DFT results

Cu2GeHgSTe3 [Cm] by HSE12 (remark: doubtful: it includes the strain energy of another functional's geometry) -> mixing energy relative to Cu2HgGeS4 and Cu2HgGeTe4 in the I-42m structure 21.16 meV atom⁻¹